{"compound": "(0 1 0)-oriented Mn4FeGe surface", "space_group": "Cmmm, #65", "method": "RPBE", "remark": "on the Mn side of (010), with the saddle 0.72 eV below the gas", "dissociative adsorption barrier of gas-phase CO (RPBE) [eV]": 0.00}